Computed values

With SCAN+rVV10, we obtain for a K-on-Sr substitution (K_Sr) (site 1 of 2) in Sr₂CuO₂ClBr (space group I4mm) (1 of 10 replaced) a mean density of states in a window of roughly ±0.4 eV centred on EF of 0.153 states/eV per atom.
Calculations on an isolated sheet of TaW₂S₄Se₂ (space group Cm) (number of layers: 2) with SCAN+rVV10 yield a mean density of states in a window of roughly ±0.2 eV centred on EF of 0.337 states/eV per atom.
With SCAN+rVV10, we obtain for a (100)-oriented surface of CdHg₂STe₂ (space group Imm2) (6.7 Å thin film) an electron affinity of 4.5 eV.
With DFT-PBEsol, we obtain for a (11-20)-oriented surface of Sm₂CN₂O₂ (space group P-3m1) (9.5 Å thin film) (remark: doubtful) a net magnetic moment μ of 1.4 μB/atom.
With DFT-PBEsol, we obtain for a (110)-oriented surface of La₄AgIn (space group P4/mmm) (5.5 Å thin film) a work function of 3.3 eV.
With DFT (r2SCAN), we obtain for the (010) surface of InAl4PAs4 (space group Cm) (8.1 Å film) an electron affinity of 4.0 eV.
With HISS+SOC, we obtain for a (10-10) surface slab of YRhZn (thickness t ≈ 12 Å (ordered-cell indices), Ir substitution at the outermost Rh sites) a work function of 3.1 eV.
Calculations on Nb₂V₂S₅Te₃ (space group Pm) with rev-vdW-DF2 yield a volume of 21 Å³/atom.
With DFT (r2SCAN), we obtain for a neutral Al vacancy (V_Al) (site 1 of 2) in In₃Ga₃Al₂P₈ (space group Pmm2) (64-site supercell, all Δμ = 0 relative to the elemental phases) a defect formation enthalpy ΔHf of 5.5 eV.
With HSEsol, we obtain for the (001) surface of CaYAgS3 (space group P21/m) (8.8 Å film) a theoretical energy gap of 2.2 eV.
Calculations on the (001) surface of Tl2RuCl2Br4 (space group C2/m) (17.5 Å film) with DFT (r2SCAN) yield an IP of 5.9 eV.
With HISS, we obtain for a (001)-oriented surface of YPt₄Ge (space group Pmma) (20.5 Å thin film) a work function of 3.9 eV.